Calculations on Al on Si's site next to Cl on C's site in 4H-SiC (P63mc) (in its lowest form at each charge) with HSE06 hybrid DFT (remark: not checked against measurements) yield a ΔV_rel (q = +2, EF = EV) of 12.4 Å^3, a relaxation volume in charge state +2 with the Fermi level at the conduction band minimum of 13.2 Å^3, a dE_f/dε_∥ ((001) biaxial strain, tension positive, charge state +2, EF = E_VBM) of -453 meV/% and a slope of defect formation energy vs. tensile strain, uniaxial stress along [100], charge +2, Fermi level at the valence band edge of -179 meV/%.
Calculations on the band of the Mo-Cl stretch of Cl bonded to Mo (mixed with the skeletal bend at Mo bonded to Cl and three O; one mode per cell) at the reacting site before the step O-H* + O-MoO2Cl* → (O)2MoO2* + HCl (earlier: MoO2Cl2 binds at O-H and loses Cl as HCl) on fully passivated Si(100)-2×1 with one OH on each dimer atom along one side of the row and one H on each along the other (cell area 1.2 nm²) with DFT (PBEsol) (remark: not checked against measurements; another conformer than in r2SCAN+rVV10) yield an integrated IR absorption intensity per cell, polarised along the surface normal of 30 km/mol.
Calculations on the transition state of the gas-phase protolysis WO2ClF + HF → WO2F2 + HCl (singlet path) with ωB97X-D3(BJ) yield a d(H–Cl) of the forming bond of 1.48 Å and a H–Cl Mayer bond order (forming bond) of 0.60.
Calculations on SiH3Cl(a) → SiH3(a) + Cl(a) on Si-terminated TaSi2(10-12) predosed to a coverage of 7.9 Br atoms/nm² (surface cell area 1.53 nm²) with RPBE//rev-vdW-DF2 (remark: not checked against measurements; the surface itself rearranges; an adsorbed state may be short-lived; the layer rearranges into a lower form than its reference; the layer has a lower arrangement that the search missed; may include a further rebuilding of the surface) yield an energy of reaction with all species adsorbed separately of 2.18 eV.
With HSE06 on r2SCAN+rVV10 geometries, we obtain for B4 Zn0.67Mg0.33O with 8.33% Se occupancy of the anion site (zero stress, single Zn32Mg16O44Se4 SQS, lowest-energy unconstrained switching path found, 48 f.u. reversed) (remark: not checked against measurements) an energy barrier for polarization reversal of 43.6 meV per formula unit.
With r2SCAN ΔSCF on r2SCAN+rVV10 geometries, we obtain for an Al atom (in AlCl2; bonded to 2 Cl, and to 2 O of the surface) of reacted AlCl3 (split into AlCl2 (on Ga and O) and Cl (on Ga)) on bare (010) face of beta-Ga2O3 (at a coverage of 0.73/nm²) (remark: not checked against measurements; the surface is metastable, as it has a lower form; other products may be lower) a ΔBE(Al 2p3/2) vs. gas-phase AlCl3 (reference Al bonded to 3 Cl) of -1.80 eV, an Al 2p3/2 XPS shift due to initial-state effects, relative to Al with 3 bonded Cl neighbors in AlCl3 vapor of -0.61 eV and a final-state term of ΔBE(Al 2p3/2) vs. gas-phase AlCl3 (reference Al bonded to 3 Cl) of -1.19 eV.
With DD-r2SCAN, we obtain for an iron-for-gallium substitution neighboring lithium in an interstitial position (Fe_Ga–Li_i) in wurtzite GaN (P63mc) (charge-state-specific ground-state geometry) (remark: not checked against measurements) a V_rel (q = 0) of 7.2 Å^3, a slope of the defect formation energy versus biaxial strain in the (001) plane (tensile positive) for charge state 0 of -139 meV/%, a strain derivative of the defect formation energy for uniaxial stress along [100] (tensile strain positive), charge state 0, minimum over defect orientations of -61 meV/% and a strain sensitivity of the defect formation energy under [100] uniaxial tensile stress, signed maximum over orientations (q = 0) of -40 meV/%.
With RPBE on rescaled r2SCAN geometries, we obtain for a freestanding 0.61-nm-thick (001)-oriented thin film of Pd1 Si1 (Pnma) (8 atomic layers, Si termination top and bottom, bulk-truncated d12(Si–Pd) = 0.73 Å) (remark: this method missed its lab check on elements' work functions) a Φ of 4.45 eV.
With r2SCAN+rVV10, we obtain for a surface O atom (bonded to H and Si, and to Cr of the adsorbate; donating an H bond to O; 0.3 Å below the adsorbate-free surface's top heavy atom) beside the adsorbed product of the step Cr(CO)6 → Cr(CO)5* + CO on silanol-terminated SiO2 (α-cristobalite, (101) face) with 4.9 single ≡Si–OH sites per nm² (at a coverage of 0.61/nm²) (remark: the product may have lower forms) an O–H bond length of 0.98 Å, an O–Si bond length of 1.65 Å, an O–Cr(ads) bond length of 2.19 Å and a r(H···O) as hydrogen-bond donor of 2.07 Å.
Calculations on a vacancy on the arsenic sublattice neighboring hydrogen in an interstitial position (V_As–H_i) in cubic GaAs (M_tot = 1 μ_B at q = -1, M_tot = 0 μ_B at q = -2) with DD-r2SCAN + one-dimensional multiphonon theory with HSE06 coupling (remark: one charge is never the lowest (negative U); the same atoms are lower as another defect; one vibration describes it poorly; from an extrapolated curve; other routes probably dominate; such values missed their lab check badly, and real capture can be far faster) yield a direct NMP hole capture cross section, 300 K, charge state -2 of 4.2e-21 cm².
With RPBE on r2SCAN geometries, we obtain for a copper-for-silicon substitution (CuSi) in Si2 Zr1 (Cmcm) (energetically preferred site among the inequivalent ones) (remark: not checked against measurements) a dissolution energy of Cu with elemental bulk Cu and Si as reference states of 0.11 eV.
Calculations on the reaction AlHMe2 → AlMe2* + H* (dissociative adsorption) on uncovered Ru(0001) surface (1.01 nm² surface cell) with rev-vdW-DF2//r2SCAN+rVV10 (remark: not checked against measurements; other bonds change too) yield an energy change on going from the separated reactants to the product of -3.26 eV.
Calculations on Ta_Al substitution at the Σ5 (310)[001] STGB in Cu3Au-type Al3Sc (solute concentration per unit boundary area: 0.95 nm⁻²) with r2SCAN + Landauer transport (remark: this method missed its lab check on pure metals' clean boundaries; may not be converged) yield an excess specific resistance relative to the clean boundary of 0.12 fΩ m², an AR of 1.91 fΩ m², a mean electron reflectivity of 52.6 % and an area-normalised Landauer conductance, G/A of 0.2745 ×10¹⁵ S/m².
Calculations on AlN(0001) with a 3:4 F:top-layer Al ratio, after substitution of 2.0 N nm⁻² by 3 F apiece (1.00 nm² surface cell) with r2SCAN+rVV10 (remark: a rebuilt layer, which a real surface needn't reach; from a provisional projection; the polar slab has an unscreened field) yield a bond-averaged F-Al ICOHP for added F atoms with Al coordination number 2 of -4.62 eV and an average F–Al ICOBI of added F atoms coordinated to 2 Al of 0.37.
Calculations on a vanadium-for-aluminum substitution in ordered Ga0.125Al0.875N (Cm) (ordered compound, not a random alloy, Wyckoff site 4b, 4 × N at d_avg = 1.89 Å) with r2SCAN with HSE06 band edges (remark: this method missed its lab check) yield a maximum stable charge state of 2 e and a lowest stable defect charge state of -1 e.
Calculations on a magnesium-for-zirconium substitution neighboring an yttrium-for-zirconium substitution (MgZr–YZr) in monoclinic ZrO2 (q = 0, S = 1/2, approximately C1 symmetry) with HSE06 hybrid DFT yield a net unpaired spin on all magnesium atoms combined of 0.00 electrons, a net unpaired spin on all oxygen atoms combined of 1.01 electrons, a net unpaired spin on all yttrium atoms combined of 0.00 electrons and a net unpaired spin on all zirconium atoms combined of -0.01 electrons.
Calculations on the reaction MoCp2Cl2* → Mo(cyclo[CCHCHCHCH])CpCl2* + H* on Mo(110) precovered with 11.4 Si per nm² (surface cell area 1.75 nm²) with optB88-vdW//rev-vdW-DF2 (remark: the same calculation in rev-vdW-DF2 missed its lab check on clean surfaces' barriers; the surface itself rearranges; it binds differently on the clean surface) yield a transition-state energy relative to that on the clean surface, both referenced to the gas phase of 2.10 eV.
Calculations on the gas-phase reaction MoO2(acac)2 + cyclo[NHSiH2NHSiH2] → MoO2(NHSiH2NHSiH2OC(CH3)(CHC(O)(CH3)))(acac) (second reactant: a molecular model of a silazane ring of two Si; surface modeled: silicon nitride; acac: acetylacetonate) with PW6B95-D3(BJ)//ωB97X-D3(BJ) (ωB97X-V for some structures) (remark: not checked against measurements; another of the model's groups binds in the highest saddle, which may lie too low; a structure keeps a stray imaginary mode; part of the path wasn't followed, so the barrier may be higher) yield an activation enthalpy at 298 K relative to the separated reactants on the singlet surface of 20.0 kJ/mol.
With ωB97M-V/SMD//B3LYP-D4, we obtain for the second intermediate in the aqueous oxidation of the Si-Si bond of SiHF-Si on an edge of a ten-atom cage cut from silicon and capped with H, as on a (100) face (a cluster model of silicon) by H2O2 with F⁻ (3 further explicit waters, etchant at 1 mol/L, its parts already together, multistep oxidation; at this point: adduct) a Wiberg bond order (WBO) of the silicon–silicon bond to the leaving group of 0.92, an IAO charge on the central Si atom of 0.77 e, an intrinsic atomic orbital (IAO) charge of the departing silicon of -0.01 e and a Wiberg bond order of the new Si–O bond of 0.40.
With DFT (PBEsol), we obtain for the band of the antisymmetric Al-C stretch of CH3 bonded to Al (mixed with the skeletal bend at Al bonded to two C and two O; one mode per cell) at the reacting site before the step AlMe2* → AlMe* + Me* (earlier: AlMe3 monomer dissociates at its bond to Me) on bare amorphous InGaZnO4 (cell area 1.2 nm²) (remark: not checked against measurements; one small patch, and a learned potential made the glass; rough, from few k-points) an IIR per cell (in-plane, x + y) of 230 km/mol.
Calculations on the recoil ejection of HfF from the surface of fluorinated m-HfO2(-111) (18.3 F/nm²) (HfF (bridging ligands included) given a 22.28 eV kick normal to and out of the surface, 3 Hf-O, 3 Hf-F and 1 F-Hf bonds to the surface, Hf lying 2.23 Å below the top atom, 1.31 nm² lateral cell, 0 K, one MD run, desorbing fragment = kicked atoms with retained ligands, minus any that broke loose) with r2SCAN molecular dynamics yield a Δz of the departing fragment at 103.39 fs of 3.53 Å, a Δz of the departing fragment at 127.19 fs of 4.03 Å, a Δz of the departing fragment at 151.1 fs of 4.51 Å, a Δz of the departing fragment at 179.19 fs of 5.04 Å, a Δz of the departing fragment at 206.18 fs of 5.53 Å and a Δz of the departing fragment at 233.1 fs of 6.01 Å.
Calculations on Ta(CH3)3Cl2* → Ta(CH3)3Cl* + Cl* on the Al-terminated Al3Ta(110) surface with 7.2 CH3/nm² preadsorbed (surface cell area 1.4 nm²) with r2SCAN+rVV10//rev-vdW-DF2 (remark: the same calculation in rev-vdW-DF2 missed its lab check on clean surfaces' barriers; the layer has a lower arrangement that the search missed; only an estimate, as no saddle converged) yield an Ea from the adsorbed reactant of 1.60 eV and a saddle-point energy with respect to the gaseous reactant of 1.14 eV.
With B3LYP-D4/C-PCM, we obtain for the first intermediate of Al–P bond scission in AlCl2(H2O)-PH2 (AlP cluster model) by HF in water (3 further explicit waters, etchant at 1 mol/L, a path on which the metal first binds the new group; at this point: with the bond whole and no new group other than water on the metal) an Al–P distance to the leaving group of 2.556 Å.
With DFT (PBEsol), we obtain for randomly placed Re atoms on Cu sites in CuAl2 (I4/mcm) (11.9 per 100 lattice sites, or 36% of the Cu sites) (remark: not fully relaxed) a typical spacing from one rhenium atom to the closest other rhenium atom of 3.68 Å, a typical interatomic distance from rhenium to the closest copper atom of 2.55 Å, a typical interatomic distance from rhenium to the closest aluminum atom of 2.54 Å, a typical spacing from one copper atom to the closest other copper atom of 2.41 Å, a typical interatomic distance from copper to the closest aluminum atom of 2.53 Å and a typical spacing from one aluminum atom to the closest other aluminum atom of 2.79 Å.